First-principles data

Crystal	Case	Theory	Remark	Surface stress along the cell's 5.26 Å edge (positive if tensile) [N/m]	Surface stress perpendicular to the cell's 5.26 Å edge (positive if tensile) [N/m]	Magnitude of the shear surface stress along the cell's 5.26 Å edge [N/m]
free-standing (201) slab of antipolar orthorhombic (Pbca) ZrO2 with 7 cation layers	indexed on a 10.1 × 5.3 × 5.1 Å cell, bare	r2SCAN+rVV10	not checked against measurements	-1.04	7.49	0.36